First-principles data

With DFT-HSE06, we obtain for ZnCd5Se6 in P31m, No. 157 (remark: doubtful: it includes the strain energy of another functional's geometry) an energy of mixing from CdSe and ZnSe in the P63mc structure of 4.365 meV/atom.
Calculations on Zn2CdSe3 in Cmc21 with DFT-HSE06 (remark: doubtful: it includes the strain energy of another functional's geometry) yield an energy of mixing from CdSe and ZnSe in the P63mc structure of 3.851 meV/atom.
Calculations on Zn5CdSe6 in P31m, No. 157 with PET-OMat-S (machine-learned potential) yield an energy of mixing from CdSe and ZnSe in the P63mc structure of 4.967 meV/atom.